Computed values

[DD-r²SCAN] β-Si3N4, C interstitial (C_{i}), in its lowest form at each charge (remark: not checked against measurements): relaxation volume in charge state -2 with the Fermi level at the valence band maximum = 7.6 Å³, relaxation volume of the defect with charge -2, electron chemical potential at the CBM = 3.1 Å³, sensitivity of the defect formation energy to biaxial tensile strain in the (001) plane, charge state -2, electron chemical potential at the VBM = -95 meV/%, strain derivative of the defect formation energy for uniaxial stress along [100] (tensile strain positive), charge state -2, E_F at the VBM, minimum over defect orientations = -183 meV/%, max. dE_f/dε over orientations (uniaxial stress ∥ [100], tensile ε > 0, q = -2, E_F = E_VBM) = 89 meV/%